DFT results

r2SCAN on r2SCAN+rVV10 geometries gives an isolated slab with 8 metal-atom layers built from bulk P21/c ZrO₂ in the (1̄01) orientation (+1.5% in-plane biaxial strain, unpassivated) (remark: not checked against measurements) a surface energy σ (mean of both faces, relative to the equally strained crystal) of 1.39 J/m², a ΔE vs. unstrained bulk m-phase (P21/c) of 409.1 meV per cation, an energy of the equally strained parent crystal relative to the unstrained bulk monoclinic (P21/c) phase of 14.9 meV per cation and a magnitude of the vacuum potential step across the slab of 0.00 eV. r2SCAN+rVV10 predicts that a free-standing (011) film of 12 cation layers cut from polar orthorhombic (Pca21) HfO2 (polar axis c, with 1 × (F⁻ added on the positive face and O replaced by F on the negative face) per 37 Å² cell) (remark: not checked against measurements) has a surface energy σ (mean of both faces, relative to the crystal and free HF and H2O at 0 K) of 1.27 J/m², an excess energy over the bulk monoclinic (P21/c) polymorph and free HF and H₂O molecules at 0 K of 289.9 meV per cation, a ΔE_bulk of the parent phase relative to the m-phase (P21/c) of 44.8 meV per cation, a ΔE per added surface charge pair vs. the bare slab (HF consumed, H₂O released, ΔE < 0 is favorable) of -5.253 eV, a difference in vacuum energy level, positively poled face minus negatively poled face of 2.26 eV and an ionization energy shift with respect to the bare film (referenced to the bulk band edge, average of both faces) of 0.98 eV.